Calculated properties

Formula	System	Functional	Remark	Free-surface segregation energy (substitutional, bulk CoSi2 reference, solute on the CoSi2 fracture face, negative = binding) [eV]
Ag incorporated on the Si sublattice where Si-terminated CoSi2(111) meets Ta-terminated WC-type TaN(0001) in a coincidence lattice	interfacial solute density of one atom per 0.86 nm², 7:12 surface cells in coincidence at 10.9°, TaN side strained by -2.2% and -2.2%	DFT (r2SCAN)	not checked against measurements; an idealized interface, with no sites tried inside the TaN; the conductor would break within itself first	-1.33